optB86b-vdW predicts that a Pb_In center in tetragonal In1 O8 Si2 Ta1 in I-4m2, no. 119 (site fraction 1/4) has a net spin moment of the cell of 0.925 μB and a largest spin moment on one atom of 0.306 μB. r2SCAN predicts that Zr substituting for Ta in TiTaC2 in P4/mmm (1 in 8) (remark: doubtful) has a density of states within about 0.4 eV of the Fermi level of 0.250 states/eV per atom. HSE06@PBE predicts that the (010) surface of HfSiO4 in Cmmm (12.9 Å film) has a calculated smallest direct gap of 3.565 eV. r2SCAN predicts that an Au_Pd center (site 1 of 3) in trigonal Ni1 Pd5 in P-3m1, no. 164 (site fraction 1/20) (remark: doubtful) has a net spin moment of the cell of 10.37 μB. PBEsol gives Sc substituting for Hf in B2 HfCo in Pm-3m (1 in 16) (remark: not the ground state) a lattice constant a of 3.105 Å, a mean distance from the doped site to its 8 nearest neighbours of 2.731 Å and a change in volume per atom of -0.013 %. PBE gives the (11-20) surface of Ni2AsBi in P-6m2 (7.6 Å film) a density of states within about 0.2 eV of the Fermi level of 0.700 states/eV per atom. PBEsol gives a neutral Os vacancy in TiOsP in P31m (27-atom cell) a density of states within about 0.4 eV of the Fermi level of 0.618 states/eV per atom. LDA gives the (110) surface of cubic ZnO (zinc oxide) in F-43m, no. 216 (9.8 Å slab) an electron affinity of 5.31 eV. In experiments on ZnO (wurtzite, P63mc), the electron affinity is 4.35 eV. PBE gives CoPtGeSi in P21 a volume of 13.9 Å³/atom. r2SCAN predicts that a Nb_Mo center in trigonal C2 Mo1 Si1 in P3m1, no. 156 (x_Nb = 5.56%) has a lattice constant a of 3.116 Å, a lattice constant c of 5.543 Å, a mean distance from the doped site to its 4 nearest neighbours of 2.102 Å and a change in volume per atom of 0.299 %. MACE-MPA-0 (machine-learned potential) predicts that Ta6CN5 in Amm2 has a lowest optical phonon at the zone centre (negative if imaginary) of 45.30 cm⁻¹. r2SCAN predicts that monoclinic Nb1 Se8 V3 in C2/m, no. 12 has an energy of formation of -0.80 eV/atom.